PBEsol on r2SCAN+rVV10 geometries predicts that a free-standing (100) film of 6 cation layers cut from polar orthorhombic (Pca21) HfO2 (polar axis c, with 2 HF taken up on each face per 25 Å² cell) (remark: not checked against measurements) has a surface energy (mean of both faces, relative to the crystal and free HF at 0 K) of -0.83 J m⁻², an energy with respect to the bulk monoclinic (P21/c) phase and isolated HF at 0 K of -158.5 meV per cation, an energy of the parent bulk crystal relative to the bulk monoclinic (P21/c) phase of 60.0 meV per cation and a [E(slab + n HF) − E(bare slab) − n E(HF)]/n of -1.943 eV.
r2SCAN on r2SCAN+rVV10 geometries predicts that a slab model of the antipolar orthorhombic Pbca ZrO2 (100) surface (free-standing, 6 cation layers) (orientation given for a 10.1 × 5.3 × 5.1 Å bulk cell, each surface carrying 1 adsorbed HF per 27 Å²) (remark: not checked against measurements) has a surface energy (mean of both faces, relative to the crystal and free HF at 0 K) of 0.50 J m⁻², an energy with respect to the bulk monoclinic (P21/c) phase and isolated HF at 0 K of 178.1 meV per cation, an energy of the parent bulk crystal relative to the bulk monoclinic (P21/c) phase of 39.8 meV per cation and a [E(slab + n HF) − E(bare slab) − n E(HF)]/n of -2.307 eV.
r2SCAN on r2SCAN+rVV10 geometries gives a freestanding Hf0.5Zr0.5O2 membrane with (-111) faces and 5 cation layers, derived from the monoclinic P21/c polymorph (alternating Hf and Zr planes, 1 O per surface per 44 Å² cell replaced by 2 Cl each) (remark: not checked against measurements) a surface energy (mean of both faces, relative to the crystal and free HCl and H2O at 0 K) of 0.48 J m⁻², an E − E_ref (ref.: bulk monoclinic P21/c with isolated HCl and H2O at 0 K) of 132.3 meV per cation, a ΔE per O → 2 Cl exchange vs. the bare slab (HCl in, H2O out, negative if favorable) of -1.960 eV and an absolute value of the vacuum-level discontinuity across the film of 0.03 eV.